Computed values

Laves phase Cu3Mg2Si / TASK (remark: not checked against measurements) / combined area of the spin-up and spin-down Fermi surfaces: 20.5 Å⁻² / average carrier speed at the Fermi level: 9.09 ×10⁵ m/s / DOS at EF: 0.201 states/(eV atom)